First-principles data

β-Si₃N₄(0001) surface with 6.0 NH₂ and 6.0 NH groups per nm², N atom (in Cl2H2HfN; bonded to 2 H and Hf; accepting an H bond from N) of the adsorbed product of the step N-HfCl3* + NH3 → N-HfCl2(NH2)* + HCl (earlier: HfCl4 binds at N-H and loses Cl as HCl), θ = 0.67 nm⁻²
functional: r2SCAN ΔSCF on r2SCAN+rVV10 geometries
remark: not checked against measurements; the product may have lower forms
ΔEB(N 1s) relative to N bound to 3 H in NH₃(g): -4.36 eV
initial-state contribution to the N 1s core-level shift relative to N bonded to 3 H in gas-phase NH₃: -1.61 eV
final-state relaxation contribution to the N 1s chemical shift from nitrogen bonded to 3 hydrogen atoms in the free NH₃ molecule: -2.75 eV